Calculated properties

We ran GGA-PBEsol on monoclinic Lu2 O2 Te1 in P21/m and found that its rigidity modulus is 33 GPa and its Young's modulus (Y) is 89 GPa.

We ran r²SCAN on monoclinic S4 Sc1 Ta2 in P21/m and found that its rigidity modulus is 52 GPa and its Young's modulus (Y) is 130 GPa.

We ran r2SCAN+D4 on trigonal Al2 S2 Si1 in P-3m1 and found that its rigidity modulus is 22 GPa and its Young's modulus (Y) is 56 GPa.

We ran r²SCAN on orthorhombic C4 Hf5 N1 in Immm and found that its rigidity modulus is 205 GPa and its Young's modulus (Y) is 484 GPa.